First-principles data

[DFT (r2SCAN)] Bi₂Pd₂Sr in P2₁/m, monoclinic, r2SCAN-optimized geometry with lattice parameters b < a < c (remark: without dispersion, so weakly bound layers or chains may lie too far apart): mean Fermi velocity vF = 6.23 ×10⁵ m/s
[harmonic transition-state theory on RPBE//rev-vdW-DF2] the reaction Zn(C2H5)* + IrCl3* → Zn(C2H5)Cl* + IrCl2* on Ir(111): log10 of the site-normalized forward rate constant in s⁻¹ at unit coverages, 200 °C = 2.3, log10 of the site-normalized forward rate constant in s⁻¹ at unit coverages, 300 °C = 4.1, log10 of the site-normalized forward rate constant in s⁻¹ at unit coverages, 400 °C = 5.4
[optB88-vdW//rev-vdW-DF2] reaction Rh(acac)3* + H* → Rh(acac)2* + Hacac* on Rh(211), Hacac: acetylacetone (enol), acac: acetylacetonate (remark: this method puts whole depositions too far uphill): reaction energy relative to isolated adsorbed species, without coadsorbate interactions = -1.78 eV
[PBE0-D3(BJ)//ωB97X-D3(BJ)] gas-phase dissociation SnMe3(CH2Ph) → SnMe2(CH2Ph) + CH3 (remark: not checked against measurements): bond strength (BDE, 0 K) = 2.83 eV
[ωB97M-V//ωB97X-D3(BJ)] gas-phase dissociative ionization e⁻ + SiMe(OEt)2 → Si(OEt)2 + CH3⁺ + 2 e⁻ (remark: not checked against measurements): thermochemical reaction threshold ΔE(0 K) = 11.31 eV
[transition-state theory on r²SCAN-D4//PBE0-D3(BJ)] gas-phase reaction AlH2(NHMe) → AlH + MeNH2 (remark: not checked against measurements; the program warned about an electronic state): log10 of the HPL rate constant k∞ in s⁻¹ at 200 °C = -15.8, log10 of the HPL rate constant k∞ in s⁻¹ at 300 °C = -10.7, log10 of the HPL rate constant k∞ in s⁻¹ at 400 °C = -7.1
[harmonic transition-state theory on r²SCAN+rVV10//rev-vdW-DF2] dissociation step *MoO(OH)Br₂ → *MoOBr₂ + *OH on the (321) facet of Mo (remark: the same calculation in rev-vdW-DF2 missed its lab check on barriers; a pose with a barely broken bond is lower; further bonds break past the saddle): log10 of the reverse rate coefficient in s⁻¹ per surface site at 300 °C, for unit coverages of the reacting species = 5.8
[LAK on r²SCAN geometries] amorphous In-Zn mixed oxide with a molar In-to-Zn ratio of 1:5, In atom (bonded to 6 O; 2.54 Å from the defect) at interstitial H (charge -1; as H on metal; nearest metals Zn at 1.7 Å, Zn at 1.9 Å, In at 2.5 Å, Zn at 2.6 Å and Zn at 2.7 Å) (remark: such values missed their lab check, which had only other elements; a learned potential made the glass; usually not the lowest form at this charge): ¹¹⁵In C_Q = 117 MHz